r²SCAN+rVV10//rev-vdW-DF2 predicts that iPr-amd adsorbed on Co/Si-terminated CoSi(100) (iPr-amd: N,N'-diisopropylacetamidinate) (remark: the same calculation in rev-vdW-DF2 missed its lab check; the slab's lower magnetic state isn't used) has a formation energy (against CH4(g), NH3(g) and H2(g)) of 5.39 eV.
hybrid DFT (HSE06) gives O interstitial in amorphous InGaZnO₄ (cooling rate 270 K/ps) (at a site where it rests at charge 0 as a peroxide ion, with O bonded to Zn at 2.00 Å, In at 2.07 Å, Ga at 2.30 Å, and O bonded to Ga at 1.95 Å, In at 2.31 Å, In at 2.56 Å, Fermi level at the conduction band minimum, against ½O2) (remark: a learned potential made the glass; not checked against measurements, and a related check on crystals missed; one site in one model; includes a lasting rearrangement of the glass) a formation energy (charge -2) of -0.91 eV.
rev-vdW-DF2 predicts that Cp adsorbed on Si-terminated TiSi(210) (axes b < c < a) (remark: this method missed its lab check) has a formation energy (against CH4(g) and H2(g)) of 4.59 eV.
RPBE//rev-vdW-DF2 gives SiF₂CH₃ adsorbed on the (101̄2) facet of NbSi₂ with Si as the terminating layer (remark: the same calculation in rev-vdW-DF2 missed its lab check) a formation energy (against CH4(g), SiH4(g), HF(g) and H2(g)) of -2.06 eV.
r²SCAN+rVV10//rev-vdW-DF2 gives CHC on the (0001) surface of ruthenium precovered with 3.9 oxygen atoms per nm² (in-plane cell area 1.02 nm²) (remark: the same calculation in rev-vdW-DF2 missed its lab check on clean surfaces) a formation energy (against CH4(g) and H2(g)) of 2.73 eV and a change in adsorption energy from the clean surface (positive if weaker) of 0.74 eV.
HISS predicts that interstitial-type H defect near the boundary of non-crystalline HfO₂ on non-crystalline InGaZnO₄ (0.3 Å into the amorphous HfO₂ from interface 1, bonded to 1 O in charge +1 and to 1 In + 1 Zn in charge -1, EF at the VBM of amorphous InGaZnO₄, vs. H₂ molecules) (remark: one site in one model; its depth differs with its charge; not checked against measurements) has a formation energy (charge -1) of 4.36 eV.
optB88-vdW//rev-vdW-DF2 gives CH2CH2OH adsorbed on Ni(111) (remark: the same calculation in rev-vdW-DF2 missed its lab check) a formation energy (against CH4(g), H2O(g) and H2(g)) of 1.61 eV.
rev-vdW-DF2 predicts that Mo(CH3C(CH2)(CH3)N)((CH3)3CN)(N(CH3)2)2 adsorbed on Si-terminated tetragonal MoSi2(112) (remark: this method missed its lab check) has a formation energy (against Mo(s), CH4(g), NH3(g) and H2(g)) of 7.51 eV.
optB88-vdW//rev-vdW-DF2 gives cyclo[CCHCHCHCH] adsorbed on Cu(111) (remark: the same calculation in rev-vdW-DF2 missed its lab check) a formation energy (against CH4(g) and H2(g)) of 6.57 eV.
RPBE//rev-vdW-DF2 gives Mo(321) with adsorbed CCHCHCH(O)CC (remark: the same calculation in rev-vdW-DF2 missed its lab check) a formation energy (against CH4(g), H2O(g) and H2(g)) of 7.05 eV.
RPBE//rev-vdW-DF2 gives adsorbed CH₃CO on the Si-terminated (011) facet of IrSi (axes chosen so that b < a < c) (remark: the same calculation in rev-vdW-DF2 missed its lab check) a formation energy (against CH4(g), H2O(g) and H2(g)) of 2.05 eV.
RPBE//rev-vdW-DF2 predicts that SiOH adsorbed on Si-terminated Mo5Si3(110) (remark: the same calculation in rev-vdW-DF2 missed its lab check) has a formation energy (against H2O(g), SiH4(g) and H2(g)) of -0.87 eV.